Simulation summary

Formula & Space group & Case & Method & Result \\
\hline
CaLaAgHgO4 & P2/m & Na on Ca's site & the study of a defect in DD-RSH-CAM (with r²SCAN's lattice and size correction) & DD-RSH-CAM donor ionization energy 4.40 eV; defect acceptor level above the VBM (DD-RSH-CAM) 1.46 eV; deepest defect level from the nearest band edge (DD-RSH-CAM) 1.46 eV \\
triclinic PbFe$_7$(SO$_4$)$_8$(OH)$_7$·H$_2$O & P1 & - & r²SCAN+U+rVV10 & mean atomic volume 10.6 Å³ per atom \\
monoclinic Y$_4$GaTe$_3$ (yttrium gallium telluride) & P2/c & - & DFT (r2SCAN) & mass per unit volume 5.81 g/cm^3; energy above the lowest-energy combination of other phases -6 meV per atom; cohesive energy of the solid 4.68 eV atom⁻¹; D(E$_F$) 0.31 per eV per atom \\
monoclinic Ni$_{31}$MnO$_{32}$ (nickel manganese oxide) & P2/m & - & r²SCAN+U & site magnetic moment (max.) 4.17 μ_B; μ_0M_s 0.06 T; E(lowest non-FM order) − E(FM) -107 meV per magnetic atom \\